First-principles data

formula, symmetry, system, functional, remark, result, experimental value
Co1 F6 Pt1, R-3, "Cr(Co), site fraction 1/4", HSE06, -, calculated HOMO-LUMO gap 0.000 eV; cell spin magnetic moment 11 μB; largest single-site spin moment (m_max) 2.773 μB, -
Ca3GeN, Pm-3m, "neutral Ge-on-N antisite, 35-atom cell", HSEsol, -, density of electronic states g(E) within roughly 0.4 eV on either side of the Fermi level 0.490 states/eV per atom, -
Ba1 O6 Sc1 Sr1 Ti1, F-43m, -, HSE06, -, K0 157 GPa, -
Mo1 Nb2 Zr1(110), P4/mmm, d_slab = 9.1 Å, HSE03, doubtful: it includes the strain energy of another functional's geometry, surface formation energy 2.02 J m⁻², -
Cd2 O6 W1 Zn1, P21/c, -, HLE16, -, hole conductivity effective mass (directional harmonic mean) 6.561 mₑ, -
Cl2 F2 K1 Mn1, C2/m, "neutral V(K), supercell size: 24 atoms", PBEsol, not the ground state, calculated largest spacing between adjacent energy levels near the Fermi level 0.656 eV; calculated HOMO-LUMO gap 0.000 eV, -
ordered GaSe0.75S0.25, Cm, -, r2SCAN+D3(BJ), -, mean atomic volume 23.7 Å³ per atom, -
Mo1 Pt1 Ti3(001), Cmcm, d_slab = 8.8 Å, PBEsol, -, work function Φ 4.48 eV, -
Mn1 S4 Ti1, P2/m, "free-standing 2D crystal, 2L", r2SCAN, -, net magnetic moment μ 0.50 μB/atom, -
Cu2 S5 Sb2, C2/m, -, mBEEF, doubtful: it includes the strain energy of another functional's geometry, formation enthalpy -0.13 eV/atom, -
O6 Ti2 V1, Pnnm, -, PBEsol, -, K0 153 GPa, -
Ga1 Hf3 N1, Cmcm, -, PBEsol, -, formation enthalpy -1.11 eV/atom, -
Al1 Ti3, Pmmn, -, LDA, doubtful: it includes the strain energy of another functional's geometry, formation enthalpy -0.25 eV/atom, Al1 Ti3 (P63/mmc): formation enthalpy = -23.5 kcal/mol (298 K)
O11 Sr1 Ta4, P6322, "C(O) (site 3 of 3), site fraction 1/22", r2SCAN, -, cell spin magnetic moment 2 μB; largest single-site spin moment (m_max) 1.123 μB, -
Ta4 W3, R-3m, "vanadium on the tantalum site (next to 5 Ta and 3 W), site fraction 1/16", r2SCAN, -, substitution energy 0.05 eV, -
vacancy-ordered double perovskite Rb2HfCl6, Fm-3m, "Sc substituting for Hf, 1 in 4", MACE-MPA-0 (machine-learned potential), -, substitution energy 0.42 eV, -
Mg2 Se2 Sn3 Te3, Immm, -, PBEsol, doubtful: the gap is so narrow that the bands may be inverted, hole conductivity effective mass (directional harmonic mean) 0.146 mₑ, -
K2LaO6At, Fm-3m, "Te substituting for At, 1 in 4", r2SCAN, -, cell spin magnetic moment 1 μB; largest single-site spin moment (m_max) 0.128 μB, -
Hf4 S9 Se1 Zr1, P3m1, "neutral V(Hf) (site 2 of 4), 60-atom cell, chemical potentials of the pure elements", rev-vdW-DF2, doubtful: it includes the strain energy of another functional's geometry, E_form 6.25 eV, -
Ag3 Al4 Ba2 Ga1, C222, -, PBEsol, -, density of electronic states g(E) within roughly 0.4 eV on either side of the Fermi level 0.571 states/eV per atom, -
Mg5Pd4Sn, P4/mmm, "(110) surface, 6.6 Å film", HSE06, -, density of electronic states g(E) within roughly 0.2 eV on either side of the Fermi level 0.368 states/eV per atom, -
RhAsP, P1, "neutral H interstitial, 36-atom cell, from the pure elements", PBEsol, -, E_form 1.02 eV, -
WIrRh, P21/m, "(010) surface, 4.3 Å film", PBEsol, -, density of electronic states g(E) within roughly 0.2 eV on either side of the Fermi level 1.069 states/eV per atom, -
Na2TlAs, P21/m, -, r2SCAN+D4, -, mean atomic volume 25.5 Å³ per atom, -